Simulation summary

1. orthorhombic Br1 Cl5 Ge1 Rb1 Tl1 in Imm2: GGA-PBEsol shear modulus (Hill average) 7.82 GPa, Young's modulus (Hill average) 20.12 GPa, highest zone-centre vibration of the computed cell 300.1 cm⁻¹, energy of mixing from Rb2GeCl5Br and Tl2GeCl5Br in the I4mm structure 1.408 meV/atom, Poisson's ratio (Hill average) 0.286, longitudinal speed of sound in a polycrystal 2.472 km/s
2. rhombohedral ordered NaSn0.5Ge0.5Cl3 in R3: PET-MAD-S 1.6 (machine-learned potential) shear modulus (Hill average) 3.83 GPa, Young's modulus (Hill average) 9.78 GPa, highest zone-centre vibration of the computed cell 300.9 cm⁻¹, energy of mixing from NaGeCl3 and NaSnCl3 in the R3c structure 1.773 meV/atom, Poisson's ratio (Hill average) 0.276, longitudinal speed of sound in a polycrystal 2.250 km/s